[HSE06 ΔSCF on r²SCAN geometries] beta-Si₃N₄ (#176), Ge_Si–C_Si pair, charge 0, atom: N with 1 C at 1.50 Å, 1 Si at 1.76 Å and 1 Ge at 1.84 Å, 1.5 Å from the defect (remark: such values missed their lab check): nitrogen 1s core-electron binding energy minus its value at the same site in the defect-free lattice = 0.59 eV, N 1s BE shift referenced to the mean over N sites in the pristine host = 0.29 eV
[PBE0-D3(BJ)] gaseous InCl3(NHMe2): R(In-Cl), central atom-ligand = 2.335 angstrom, R(In-N), central atom-ligand = 2.271 angstrom, intrinsic atomic orbital charge on the central In = 0.96 e, central-atom In charge from Bader charge analysis = 1.66 e